Formula & System & Theory & Remark & Result \\
\hline
Si(100)-(2×1), with one Cl on each dimer atom & etch step (*Si)2(*SiCl)SiCl + ClF(g) → (*Si)2SiClF + *SiCl2 (ClF breaking the Si-Si dimer bond), 1.18 nm² cell & r2SCAN+rVV10 & - & change in outward dipole moment per cell from the initial surface to the transition state -0.08 e Å; q_Hirshfeld(reacting F, TS) -0.10 e; q_Hirshfeld(reacting Cl, TS) 0.10 e \\
Si0.5Ge0.5(100) p(2×2), clean, with buckled (asymmetric) dimers & etch step CH2F2(g) → CH2F (on 1 Ge) + F (on 1 Si) (CH2F2 breaking its C-F bond), 1.22 nm² cell & r2SCAN+rVV10 & one random arrangement of the alloy & change in outward dipole moment per cell from the initial surface to the transition state 0.17 e Å; q_Hirshfeld(reacting Ge, TS) -0.06 e; q_Hirshfeld(reacting Si, TS) 0.11 e; q_Hirshfeld(reacting C, TS) 0.17 e; q_Hirshfeld(reacting F, TS) -0.09 e; change in surface-normal dipole per cell with products adsorbed vs. the pre-reaction surface (outward positive) -0.11 e Å \\
a-SiO2 (4.1 F/nm²) & etch step (*O)3SiF + ClF3(g) → (*O)2SiF2 + *OClF2 (ClF3 breaking the Si-O back bond), at the Si that starts bonded to F at 1.56, O at 1.61, O at 1.62 and O at 1.64 Å, whose 1.64 Å bond breaks, 1.45 nm² cell & r2SCAN+rVV10 & one patch of a glass that a learned potential made; one site of one small amorphous model; the surface is metastable, as it has a lower form & change in outward dipole moment per cell from the initial surface to the transition state -0.18 e Å; change in surface-normal dipole per cell with products adsorbed vs. the pre-reaction surface (outward positive) -0.05 e Å \\
H/Ge(110) at a coverage of one H on every top-layer Ge atom & etch step (*Ge)(*GeH)2Ge(OH) + H2O(g) + NH3(g) → (*GeH)2Ge(OH)2 + *GeH + NH3(g) (H2O breaking the Ge-Ge back bond, with NH3 as the proton's relay), 1.36 nm² cell & r2SCAN+rVV10 & - & Δμ per cell along the outward normal (final minus initial surface, any gaseous product removed) 0.07 e Å \\